DFT results

CaPd2SiP (space group I4mm) (-1% uniaxial strain along [100]) was studied in MS0, where its average DOS within approximately ±0.2 eV of the Fermi level equals 0.423 states/eV per atom.
Within PBEsol, monoclinic Al2InScN4 (space group C2/m) (remark: without LO-TO splitting) is found to have an ω_max(Γ) of 652 cm^-1.
Within HSE06, tetragonal Cu2Pd5Sb (space group I4/mmm) is found to have an average DOS within approximately ±0.2 eV of the Fermi level of 0.349 states/eV per atom.
rhombohedral InGa2AgSc4 (space group R-3m) (at 8 GPa) was studied in r2SCAN, where its average DOS within approximately ±0.2 eV of the Fermi level equals 0.717 states/eV per atom.
monoclinic Cd2Hg4SeTe5 (space group Cm) was studied in M06-SX, where its calculated Eg^dir equals 0.416 eV.
orthorhombic sulphur (space group Cmcm) was studied in rev-vdW-DF2 (remark: doubtful), where its directional harmonic mean hole mass ⟨1/mh*⟩⁻¹ equals 0.594 m_e.
rhombohedral MoCsBr6 (space group R-3m) was studied in r2SCAN, where its net spin moment equals 0.12 μ_B/atom.
Within TASK, orthorhombic MoV2O8 (space group Cmm2) (-1.5% uniaxial strain along [100]) is found to have a directional harmonic mean hole mass ⟨1/mh*⟩⁻¹ of 2.037 m_e.
tetragonal SnAg2MgS4 (space group P-42m) was studied in PBEsol, where its formation enthalpy equals -0.53 eV per atom.
Within PET-OMat-S+D3(BJ) (machine-learned potential), triclinic C6H4FNO2 (space group P1) (at 2 GPa) is found to have a volume of 8.9 A^3/atom.
Within HSE06, monoclinic ZnHgMg2S4 (space group Cm) (on the lattice of Cd2HgZnS4) is found to have a calculated Eg of 2.21 eV.
Within PET-OMAD-S (machine-learned potential), Ba2HfS4 (space group Pbam) is found to have a bulk modulus B of 51 GPa.
Within PBEsol, tetragonal PtCoLaSi2 (space group P4/nmm) (remark: without LO-TO splitting) is found to have an ω_max(Γ) of 341 cm^-1.
Within MACE-MPA-0 (machine-learned potential), rhombohedral BAl6P6Sb (space group R3m) is found to have a volume of 20.5 A^3/atom.
Within r2SCAN+D3(BJ), C8H6S2 (space group P21/c) (+1.5% uniaxial strain along [001]) is found to have an E_strain of 0.043 meV/atom and a longitudinal stress in uniaxial tension (+) or compression (−) of 0.069 GPa.
Within PBEsol, orthorhombic FeV15 (space group Cmmm) (at 16 GPa) is found to have a calculated Eg of 0.00 eV.